{"compound": "K₂SnGeCl₆", "space_group": "Pm", "method": "r²SCAN", "average nearest-neighbor distance at the 7-coordinate K site [Å]": 3.315}